First-principles data

Task: estimate the r2SCAN+rVV10 result for GaSe(0001) [P-6m2] on top of hexagonal ZnO(0001)B, fit 2.
Answer: work of separation 0.588 J/m² and shortest distance across 2.41 Å

Q: What does r2SCAN+rVV10 give for Pm-3n Nb3Au(110) on P-31m Ta2N(10-10)?
A: The work of separation is 4.93 J/m², the shortest distance across is 2.13 Å and the contact potential is -0.144 eV.